r2SCAN+rVV10 gives tetragonal BaTiO3(100) (distorted by relaxation)/hexagonal WC(10-10) (remark: this method missed its lab check) an out-of-plane high-frequency dielectric constant of the film of 5.77.

r2SCAN+rVV10 predicts that orthorhombic SrZrO3(010)/cubic Fe(100) (remark: this method missed its lab check) has an out-of-plane high-frequency dielectric constant of the film of 4.25.

r2SCAN+rVV10 gives P42/nmc HfO2(001), distorted by relaxation, on P42/mnm MoO2(001) (remark: this method missed its lab check) an out-of-plane high-frequency dielectric constant of the film of 4.55.

r2SCAN+rVV10 predicts that cubic BaZrO3(100)/cubic Au(100) (remark: this method missed its lab check) has an out-of-plane high-frequency dielectric constant of the film of 4.51.

r2SCAN+rVV10 predicts that cubic BN(110)/cubic FeCo(110) (remark: this method missed its lab check) has an out-of-plane high-frequency dielectric constant of the film of 4.48.

r2SCAN+rVV10 predicts that R-3c Al2O3(01-12) on Im-3m Mo(100) (remark: this method missed its lab check) has an out-of-plane high-frequency dielectric constant of the film of 3.11.

r2SCAN+rVV10 predicts that rhombohedral Al2O3(0001)/InSe monolayer (remark: this method missed its lab check) has an out-of-plane high-frequency dielectric constant of the film of 3.09.

r2SCAN+rVV10 gives monoclinic La2Si2O7(011) (distorted by relaxation)/cubic Rh(110) (remark: this method missed its lab check) an out-of-plane high-frequency dielectric constant of the film of 3.26.

r2SCAN+rVV10 gives trigonal Ca(OH)2(0001)/tetragonal IrO2(100) (remark: this method missed its lab check) an out-of-plane high-frequency dielectric constant of the film of 2.49.

r2SCAN+rVV10 predicts that cubic CaF2(110)/cubic ZrN(100) (remark: carriers leaked into the film; this method missed its lab check) has an out-of-plane high-frequency dielectric constant of the film of 2.21.

r2SCAN+rVV10 predicts that cubic MgAl2O4(110)/cubic Mo(110) (remark: this method missed its lab check) has an out-of-plane high-frequency dielectric constant of the film of 2.94.

r2SCAN+rVV10 predicts that amorphous SiO2 on Si(111), slab 1 of 3 (remark: not checked against measurements) has an out-of-plane high-frequency dielectric constant of the film of 2.38.

r2SCAN+rVV10 gives tetragonal ZrO2(001)/orthorhombic NiSi(001) (remark: this method missed its lab check) an out-of-plane high-frequency dielectric constant of the film of 4.71.

r2SCAN+rVV10 predicts that hexagonal BeO(11-20)/hexagonal WC(10-10) (remark: this method missed its lab check) has an out-of-plane high-frequency dielectric constant of the film of 2.95.

r2SCAN+rVV10 gives orthorhombic ScAlN2(110)/cubic Pd(110) (remark: this method missed its lab check) an out-of-plane high-frequency dielectric constant of the film of 5.37.

r2SCAN+rVV10 gives rhombohedral AlF3(10-14)/cubic Ir(110) (remark: this method missed its lab check) an out-of-plane high-frequency dielectric constant of the film of 1.99.